First-principles data

| compound | case | theory | remark | E_B(Ti 2p3/2) − E_B(substrate Ti 2p3/2) [eV] |
|---|---|---|---|---|
| clean TiN(100) surface | surface Ti atom (bonded to 5 N, and to Cl of the adsorbate; 0.1 Å below the adsorbate-free surface's top heavy atom; one of 2 alike) beside the adsorbed product of the step TiCl3* → TiCl2* + Cl* (earlier: TiCl4 dissociates at its bond to Cl), 0.86 nm⁻² coverage | PBEsol ΔSCF on r2SCAN+rVV10 geometries | its lab check passed, but had no case like this; the product may have lower forms | 0.09 |
| clean C54-TiSi₂(001) | surface Ti atom (bonded to 8 Si, and to F of the adsorbate; level with the adsorbate-free surface's top heavy atom) beside intact adsorbed CF3, 0.64 nm⁻² coverage | RPBE ΔSCF on r2SCAN+rVV10 geometries | its lab check passed, but had no case like this; the thin slab distorts; the surface is metastable, as it has a lower form | 0.55 |